With r2SCAN, we obtain for a (100)-oriented Zr6ZnGa surface (space group Fm-3m) (slab: large) a ΔE_H* (r2SCAN) of -1.26 eV, a ΔE_O* (r2SCAN) of -3.79 eV and a r²SCAN adsorption energy difference ΔE_H* − ΔE_O* of 2.54 eV.